Simulation summary

At the ωB97M-V//PBE0-D3(BJ) level, the gas-phase reaction AsEt3 + H2O → AsEt2(OH) + C2H6 (remark: not checked against measurements) shows a heat of reaction at 298 K (ΔH, negative if exothermic) of -25.4 kJ/mol, a free energy change ΔG for the reaction at 298 K, 1 bar of -28 kJ/mol, a free energy change ΔG for the reaction at 500 K, 1 bar of -30 kJ/mol and a free energy change ΔG for the reaction at 700 K, 1 bar of -32 kJ/mol.
According to r²SCAN-D4//PBE0-D3(BJ), the gas-phase reaction Ge(OEt)2 → Ge(OH)(OEt) + C2H4 (remark: not checked against measurements) has a heat of reaction at 298 K (ΔH, negative if exothermic) of 61.7 kJ/mol.
According to ωB97M-V//PBE0-D3(BJ), the gas-phase reaction SnCl3(OEt) → SnCl3(OH) + C2H4 (remark: not checked against measurements) has a heat of reaction at 298 K (ΔH, negative if exothermic) of 59.2 kJ/mol, a free energy change ΔG for the reaction at 298 K, 1 bar of 8 kJ/mol, a free energy change ΔG for the reaction at 500 K, 1 bar of -28 kJ/mol and a free energy change ΔG for the reaction at 700 K, 1 bar of -64 kJ/mol.
At the ωB97M-V//PBE0-D3(BJ) level, the gas-phase reaction AlEt2Cl + H2O → AlEt2(OH) + HCl (remark: not checked against measurements) shows a heat of reaction at 298 K (ΔH, negative if exothermic) of 31.3 kJ/mol, a free energy change ΔG for the reaction at 298 K, 1 bar of 32 kJ/mol, a free energy change ΔG for the reaction at 500 K, 1 bar of 32 kJ/mol and a free energy change ΔG for the reaction at 700 K, 1 bar of 31 kJ/mol.